formula; case; functional; remark; ¹⁷O quadrupole coupling constant (C_Q) [MHz]; EFG asymmetry parameter η
low-density amorphous structure of InGaZnO4 at 5.53 grams per cubic centimetre; "O atom (bonded to 2 In and 1 Zn; to 3 In and 1 Zn without the defect; 3.77 Å from the defect) at an O vacancy holding one H (charge -1; as H on metal; the missing O was bonded to 2 In and 1 Ga; nearest metals In at 1.9 Å, Ga at 1.9 Å, In at 2.1 Å, Zn at 3.9 Å and Zn at 3.9 Å)"; r²SCAN; "such values missed their lab check; a learned potential made the glass; metals trap two of the electrons, and in HSE06 such forms are almost never as stable as charge +1"; 5.65; 0.19